Ba2SrS3 (P-3m1, No. 164); PBEsol; CBM effective mass 0.42 m_e
Ga2AlAs3 (P3m1), at 4 GPa; PBEsol; computed minimum direct band gap 1.060 eV
AlZn (I4_1/amd, No. 141); LDA; computed bandgap 0.00 eV
CrB-type zirconium monosilicide; HISS (remark: without LO-TO splitting); highest-frequency Γ mode without LO–TO splitting 414 cm-1
La4Pb3GeO4 (I4mm, No. 107); PBEsol; computed bandgap 0.00 eV
bcc gold; PBEsol; DOS within ~0.2 eV of EF 0.278 states/eV per atom; mean magnitude of the group velocity on the Fermi surface 14.07 10⁵ m/s; orientationally averaged unscreened plasma frequency 9.229 eV; orientation-averaged ρλ product 8.161 10⁻¹⁶ Ω m²; vs experiment: Au (Fm-3m): plasma energy 9.1 eV (Drude model parameter)
Sr3MgAg2 (P4/mmm, No. 123); PBEsol; in-plane ρλ product 12.42 10⁻¹⁶ Ω m²; ρλ product along [001] 14.09 10⁻¹⁶ Ω m²; Poisson's ratio νH in the Hill approximation 0.268; polycrystalline longitudinal elastic wave velocity vl 3.229 km/s; aggregate shear-wave velocity VS 1.819 km/s; θD^el 192.7 K
Al4TiSnO10 (Amm2, No. 38); MACE-MPA-0 (machine-learned potential); B0 175 GPa